Simulation summary

crystal, symmetry, system, theory, result
PdTiSi, No. 216, -, r2SCANh, calculated minimum direct energy gap 2.210 eV
W₂Sr₃O₉, No. 166, -, DFT (PBEsol), ε∞ (isotropic average) 4.895; direction-averaged n(0) 2.212; signed birefringence (nε − nω) -0.124
Ti₃S₂Se₄, No. 156, -1% biaxial strain in the (0001) plane, PBEsol+DMFT, calculated energy band gap 0.00 eV
ordered InGa₂As₀.₅P₁.₅Bi, No. 5, -, HSE06 hybrid DFT, DOS near EF (about ±0.4 eV) 0.046 states/eV per atom